Calculated properties

Q: What does HSE06 give for O_i near the a-HfO<sub>2</sub>/a-InGa<sub>3</sub>Zn<sub>2</sub>O<sub>8</sub> interface (a-HfO<sub>2</sub> side, 4.1 Å from interface 2, nearest neighbors 2 Hf and 1 O (q = 0), 5 Hf (q = -2)) (remark: one site in one model; shallow levels aren't counted; its depth differs with its charge)?
A: The stable charge with the Fermi level at the VBM of amorphous InGa3Zn2O8 is 0.00 e and the stable charge with the Fermi level at the CBM of amorphous InGa3Zn2O8 is -2 e.

Q: What does r²SCAN give for near-interfacial V_O defect with one S atom added, a-Al<sub>2</sub>O<sub>3</sub> on a-InGa<sub>3</sub>Zn<sub>2</sub>O<sub>8</sub> (distance from interface 1 into the amorphous Al<sub>2</sub>O<sub>3</sub>: 0.7 Å) (remark: one site in one model; shallow levels aren't counted; the passivant doesn't stay bonded at the defect; the defect moves or rebonds away from this site; includes a wider rearrangement of the stack; a more oxidized form may be more stable; its depth differs with its charge)?
A: The stable charge with the Fermi level at the VBM of amorphous InGa3Zn2O8 is 6 e.